First-principles data

| Crystal | Case | Theory | Remark | Result |
|---|---|---|---|---|
| low-density a-InGaZnO4 model with ρ = 5.53 g·cm⁻³ | H atom (neighbours In at 1.99 Å (which has 4 O), In at 2.00 Å (5 O); nearest O at 2.48 and 2.65 Å) at interstitial H (charge -1; as H on metal; nearest metals In at 2.0 Å, In at 2.0 Å, Zn at 2.4 Å, Zn at 2.9 Å and In at 3.1 Å) | r²SCAN | such values missed their lab check, which had only other elements; a learned potential made the glass; usually not the lowest form at this charge | ²H quadrupole coupling constant C_Q 0.028 MHz; EFG asymmetry parameter η 0.86 |
| the gas-phase reaction Ag(OEt) → Ag + OEt | - | a collision-limit estimate on ωB97M-V//PBE0-D3(BJ) | not checked against measurements | upper-bound log10 k(p→∞) at 200 °C, with k in s⁻¹ -3.7; upper-bound log10 k(p→∞) at 300 °C, with k in s⁻¹ -0.2; upper-bound log10 k(p→∞) at 400 °C, with k in s⁻¹ 2.3 |
| wurtzite GaN with Zn on 2.08% of the cation sites and O on 2.08% of the anion sites | stress-free, one quasi-random Ga47ZnN47O cell | r2SCAN+rVV10 | this method missed its lab check | ε∞ (E ⊥ c) 5.37; ε_∞ parallel to c 5.53 |
| a-SiO2 with a surface OH coverage of 4.1 per nm² | reaction O-H* + HfCp2Me2 → O-Hf(C5H5)2Me* + CH4 (HfCp2Me2 = bis(cyclopentadienyl)dimethylhafnium) at a full inhibitor layer of butylphosphonic acid (bound by BuPO3H2 + OH* → PC4H10O3* + H2O; 3.4 per nm²), 1.45 nm² cell, gas at 10 Pa | transition-state theory on optB88-vdW//r2SCAN+rVV10 | not checked against measurements; from a constrained structure, not a true saddle; one patch of a glass that a learned potential made; the slab has a lower form; with estimated vibrations | log10 of the rate constant from the adsorbed state in s⁻¹ at 250 °C -19.5 |
| reaction Ru(dmbd)* + O* → Ru* + CH3C(CH2)C(CH2)(CH3)O* on Ru(0001) | dmbd: 2,3-dimethylbutadiene | RPBE//rev-vdW-DF2 | this method puts whole depositions too far uphill | energy change of the surface reaction, each species adsorbed on its own 1.79 eV |
| rutile TiO2 with 1 Al for Ti and 1 interstitial H in 8 formula units | lowest arrangement found, (101) film clamped to the lattice of MoO2, space group P1, the ideal rutile cell's axes, single domain at 0 K and fixed strain | LDA | the same calculation in r2SCAN+rVV10 missed its lab check; for one orientation of the dopants; the cell is polar, so this may be a frozen ferroelectric's response; r2SCAN+rVV10 missed a lab check of how strain shifts anatase's soft mode; undoped rutile TiO2 comes out much too soft | out-of-plane ΔP at 1 MV/cm (softer polarity) 6.78 μC/cm2; capacitive energy density at 1 MV/cm (E ⊥ film plane, softer bias direction) 3.37 J/cm³ |
| *CH3NH2 → *CH2NH2 + *H over Rh(111) | - | harmonic transition-state theory on optB88-vdW//rev-vdW-DF2 | the same calculation in rev-vdW-DF2 missed its lab check on barriers | base-10 logarithm of the forward reaction rate constant in s⁻¹ at 200 °C 4.6; base-10 logarithm of the forward reaction rate constant in s⁻¹ at 300 °C 5.9; base-10 logarithm of the forward reaction rate constant in s⁻¹ at 400 °C 6.9; log10 of the backward rate constant in site⁻¹ s⁻¹ at 300 °C and unit coverages 5.5; base-10 logarithm of the reactive sticking coefficient at 300 °C -0.1 |
| Ti(N(CH3)2)2NCl adsorbed on N/Ti-terminated TiN(100) | - | rev-vdW-DF2 | - | internal Ti-Cl bond length of the adsorbate 2.53 Å |